Calculated properties

DD-RSH-CAM predicts that the point defect Bi_Zn in tetragonal zinc orthostannate (Zn₂SnO₄) (P4₁22, #91) (substitutional on Wyckoff letter c (multiplicity 4), oxygen coordination number 4, mean neighbour distance 1.99 Å) has a distance from the Bi atom to its nearest neighbour, O (charge +3) of 1.96 Å, a displacement of the Bi atom from the lattice site (charge +3) of 0.02 Å, a distance from the Bi atom to its nearest neighbour, O (charge +2) of 2.07 Å, a displacement of the Bi atom from the lattice site (charge +2) of 0.02 Å, a distance from the Bi atom to its nearest neighbour, O (charge +1) of 2.15 Å and a displacement of the Bi atom from the lattice site (charge +1) of 0.02 Å.
DFT-r2SCAN predicts that the point defect Bi_Ti in anatase (titanium dioxide) has a distance from the Bi atom to its nearest neighbour, O (charge +1) of 2.04 Å and a displacement of the Bi atom from the lattice site (charge +1) of 0.00 Å.
DD-RSH-CAM predicts that the point defect Bi_In in bixbyite indium oxide (24d site, 6-fold O coordination, mean distance 2.19 Å) has a distance from the Bi atom to its nearest neighbour, O (charge +2) of 2.07 Å, a displacement of the Bi atom from the lattice site (charge +2) of 0.04 Å, a distance from the Bi atom to its nearest neighbour, O (charge 0) of 2.25 Å and a displacement of the Bi atom from the lattice site (charge 0) of 0.04 Å.